First-principles data

compound & space group & method & remark & highest zone-center phonon [cm⁻¹] \\
\hline
trigonal MgAs₂O₆ & P-31m, no. 162 & DFT-PBEsol & without LO-TO splitting & 726 \\